Compound, Space group, Case, Functional, Energy relative to the unstrained cell [meV/atom], "Uniaxial stress, positive in tension [GPa]"
NbS2Cl2, C2/m, "uniaxial ε_[100] = -2.4%, ε⊥ = 0", MACE-MPA-0+D3(BJ) (machine-learned potential), 4.162, -2.583